thermal ALD of Mo on Mo(110) from MoO2I2, then CO, doses: 10 Pa for 2 s then 100 Pa for 10 s, with 5 s purges
functional: a mean-field microkinetic model on rev-vdW-DF2 (worse than guessing on published processes)
remark: this model missed its lab check; saturation is unsure, as dense layers rebuild the surface; no growth of Mo; that may be false, as this functional puts deposition too far uphill
net Mo loading per cycle at T = 100 °C: 0.00 atoms/nm²

Mo((CH3)3CN)2(N(CH3)2)2/SiH2I2 thermal ALD process for MoSi2 on the Si-terminated (112) surface of tetragonal MoSi2, doses: 10 Pa for 2 s then 100 Pa for 10 s, with 5 s purges
functional: a mean-field microkinetic model on optB88-vdW//rev-vdW-DF2 (worse than guessing on published processes)
remark: this model missed its lab check; growth from the precursor alone may be false; the model has no sink for the precursor's carbon, so any that stays limits growth; saturation is unsure, as dense layers rebuild the surface; no growth of MoSi2, with solid Si3N4 favoured; that may be false, as this functional puts deposition too far uphill; not yet steady
net Mo loading per cycle at T = 200 °C: 0.00 atoms/nm²
net Si loading per cycle at T = 200 °C: 0.00 atoms/nm²
net Mo loading per cycle at T = 300 °C: 0.0080 atoms/nm²
net Si loading per cycle at T = 300 °C: 0.016 atoms/nm²
net Mo loading per cycle at T = 400 °C: 0.00 atoms/nm²
net Si loading per cycle at T = 400 °C: 0.00 atoms/nm²

thermal ALD of Mo3Si on Si-terminated Mo3Si(110) from MoO2Br2, then SiH3N(CH3)2, doses: 10 Pa for 2 s then 100 Pa for 10 s, with 5 s purges
functional: a mean-field microkinetic model on optB88-vdW//rev-vdW-DF2 (worse than guessing on published processes)
remark: this model missed its lab check; some by-products' volatility is assumed; saturation is unsure, as dense layers rebuild the surface; no growth of Mo3Si, with solid SiO2 favoured; that may be false, as this functional puts deposition too far uphill; not yet steady
net Mo loading per cycle at T = 100 °C: 0.0056 atoms/nm²
net Si loading per cycle at T = 100 °C: 0.011 atoms/nm²